{"compound": "Zn2SnO4 (P4122) doped to 3.1×10²¹ cm⁻³ with Ga on the Zn sublattice (12.5% of sites)", "system": "charge-neutral periodic doping, site bonded to 6 oxygen atoms, cell fixed to the undoped r2SCAN lattice, dopant site symmetry 2, no spin-orbit interaction", "method": "LAK on r²SCAN geometries", "remark": "the same calculation in HSE06 missed its lab check; another form is close in energy, and other methods may prefer it", "optical m* for n-type carriers [m0]": 0.579, "intraband plasma frequency [eV]": 2.71}
{"compound": "crystalline BP (F-43m) containing 6.25 Si_B impurities per hundred B sites (2.7×10²¹ cm⁻³)", "system": "periodic dopants in the neutral charge state, lattice vectors of the r2SCAN-relaxed undoped host, spin-orbit effects omitted", "method": "LAK on r²SCAN geometries", "remark": "the same calculation in HSE06 missed its lab check", "optical m* for n-type carriers [m0]": 0.455, "intraband plasma frequency [eV]": 2.85}